First-principles data

[WC] V2MoIr (space group Fm-3m), Pt substituting for Ir, 1 in 8: DOS near E_F (about ±0.4 eV) = 1.196 states/eV per atom
[LAK] Hf₃Ti₂Ge₃ (space group P6₃/mcm), neutral V(Ti) center, 32-atom cell: DOS near E_F (about ±0.4 eV) = 0.535 states/eV per atom
[r2SCAN+SOC] Nb₁₀Ga₃Sn₃ (space group P1), neutral V(Nb) center (next to 1 Ga, 2 Nb and 3 Sn), 32-atom cell: DOS near E_F (about ±0.4 eV) = 0.582 states/eV per atom
[rev-vdW-DF2] ordered Hf₂Fe₂IrRhAl₀.₅In₁.₅ (space group Fmm2): DOS near E_F (about ±0.4 eV) = 0.399 states/eV per atom
[DFT-PBEsol] ZrPS (space group C2/m), Br(S) center, 1 in 10: DOS near E_F (about ±0.4 eV) = 0.160 states/eV per atom
[HSE12] MgAg₅Zn (space group P4/mmm), neutral V(Ag) center (12-fold site), 28-atom cell: DOS near E_F (about ±0.4 eV) = 0.269 states/eV per atom
[MVS] ordered Hf₀.₈₇₅Ti₀.₁₂₅C (space group P4/mmm), neutral V(C) center (site 2 of 4), 32-atom cell: DOS near E_F (about ±0.4 eV) = 0.157 states/eV per atom
[DFT-PBEsol] La5GaSe4 (space group I4/m): DOS near E_F (about ±0.4 eV) = 0.516 states/eV per atom
[DFT-PBEsol] CaPtSi (space group Pnma): DOS near E_F (about ±0.4 eV) = 0.439 states/eV per atom
[DFT-PBEsol] TaRhNi₂ (space group Amm2), neutral V(Ni) center (site 1 of 3), 32-atom cell: DOS near E_F (about ±0.4 eV) = 0.510 states/eV per atom
[DFT-r2SCAN] AuSnSb (space group P2₁3), Ge(Sb) center, 1 in 8: DOS near E_F (about ±0.4 eV) = 0.381 states/eV per atom
[DFT-HSE06] fluorite-type CoSi₂ (space group Fm-3m), Ga(Co) center, 1 in 8: DOS near E_F (about ±0.4 eV) = 0.174 states/eV per atom
[HSE12] Ru₆IrAg (space group P4/mmm): DOS near E_F (about ±0.4 eV) = 0.769 states/eV per atom
[r2SCAN+SOC] ordered W₀.₅Mo₀.₅Pt (space group Pm): DOS near E_F (about ±0.4 eV) = 0.734 states/eV per atom
[OFR2] MoRu₃Al₂ (space group P4/mmm): DOS near E_F (about ±0.4 eV) = 0.623 states/eV per atom
[DFT-r2SCAN] CaPtPb₂O₆ (space group Cmmm): DOS near E_F (about ±0.4 eV) = 0.248 states/eV per atom
[rMGGAC] V₃PtS₇Te (space group R3m): DOS near E_F (about ±0.4 eV) = 0.495 states/eV per atom, spin polarization near E_F = 51.09 %, largest atomic spin magnetic moment = 1.468 Bohr magnetons
[r2SCAN+SOC] Zr₃NbAl₁₂ (space group P4mm), neutral Zr(Al) center (site 1 of 8), 64-atom cell: DOS near E_F (about ±0.4 eV) = 0.304 states/eV per atom
[DFT-r2SCAN] L12 Ni₃Sn (space group Pm-3m), W(Sn) center, 1 in 8: DOS near E_F (about ±0.4 eV) = 0.562 states/eV per atom
[WC] Ca₃LaTi₄O₁₂ (space group Pm), substitutional vanadium on the Ti site (site 2 of 2), 1 in 8: DOS near E_F (about ±0.4 eV) = 0.188 states/eV per atom, spin polarization near E_F = 36.47 %, cell spin magnetic moment = 2.517 Bohr magnetons, largest atomic spin magnetic moment = 1.614 Bohr magnetons
[TM] RuPtNi3Al5 (space group P4mm): DOS near E_F (about ±0.4 eV) = 0.421 states/eV per atom
[mTASK] Ti₃AlC (space group R-3m): DOS near E_F (about ±0.4 eV) = 0.579 states/eV per atom
[DFT (LDA)] BaRhPtIn₂ (space group P4/nmm), neutral V(Rh) center, 30-atom cell: DOS near E_F (about ±0.4 eV) = 0.532 states/eV per atom
[DFT-r2SCAN] NbRu₂Al (space group Fm-3m), Bi(Nb) center, 25% Bi: DOS near E_F (about ±0.4 eV) = 0.099 states/eV per atom
[DFT-PBEsol] Ca₂Ga₇Ge (space group P-4m2), neutral V(Ga) center (site 1 of 5), 30-atom cell: DOS near E_F (about ±0.4 eV) = 0.301 states/eV per atom
[SG4] GeSi₇C₇Sn (space group Cm), neutral V(C) center (site 5 of 7), 48-atom cell: DOS near E_F (about ±0.4 eV) = 0.049 states/eV per atom
[r2SCAN+SOC] LaAg₂Al₃ (space group P6/mmm), Zr(La) center, 1 in 9: DOS near E_F (about ±0.4 eV) = 0.285 states/eV per atom
[HSEsol] MoReS3Te (space group Pm), Sb substituting for Mo (3-fold site), 1 in 4: DOS near E_F (about ±0.4 eV) = 0.211 states/eV per atom
[optB88-vdW] CuNiP (space group F-43m), Au substituting for Ni, 1 in 8: DOS near E_F (about ±0.4 eV) = 0.579 states/eV per atom
[DFT-HSE06] ordered LaNiGe₀.₅Si₀.₅ (space group P4mm), As(Si) center, 1 in 4: DOS near E_F (about ±0.4 eV) = 0.457 states/eV per atom
[r2SCAN+rVV10] Sc2HfRu3 (space group P-3m1), Ni substituting for Ru (next to 1 Hf and 7 Sc), 1 in 18: DOS near E_F (about ±0.4 eV) = 0.536 states/eV per atom
[v2-sregTM] Mg₃Pd₁₂Ga (space group P4/mmm), neutral Nᵢ center, 32-atom cell: DOS near E_F (about ±0.4 eV) = 0.743 states/eV per atom